Computed values

Compound & Case & Theory & Remark & Segregation energy relative to a substitutional site in bulk NiSi$_{2}$ (negative = favorable segregation) [eV] \\
\hline
tungsten substituting for nickel at the Σ5 (210)[001] symmetric tilt grain boundary in fluorite NiSi$_{2}$ & Ni substitutional site, 1.9 Å off the boundary plane, 1 solute/1.30 nm² & r²SCAN & not checked against measurements & -0.50 \\